Computed values

MACE-MPA-0 (machine-learned potential) run on IrNi₂Cu (I4/mmm, tetragonal) finished: compression modulus = 219 GPa
PBE run on ScTe (Fm3̄m, cubic) finished: compression modulus = 64 GPa
SevenNet-0 (machine-learned potential) run on YIn₂GaO₆ (R3, rhombohedral) finished: compression modulus = 146 GPa
LDA run on NaCl-type AlAs finished: compression modulus = 93 GPa [measured: AlAs (zincblende, F-43m): bulk modulus 77 GPa]